DFT results

Crystal, Symmetry, Functional, Result
AgSn4, Ccce, SevenNet-0 (machine-learned potential), "VRH shear modulus G 6.11 GPa; E_VRH 17.53 GPa; maximum zone-centre vibrational frequency of the computational cell 121.8 cm^-1; ν_VRH 0.433; longitudinal sound speed in the polycrystalline material 2.691 km/s; speed of sound (shear waves, polycrystal) 0.922 km/s"
Hf2NiS4, Cm, N12, "VRH shear modulus G 45.81 GPa; E_VRH 115.5 GPa; ν_VRH 0.260; longitudinal sound speed in the polycrystalline material 4.451 km/s; speed of sound (shear waves, polycrystal) 2.535 km/s; θ_D from the mean sound velocity 319.5 K"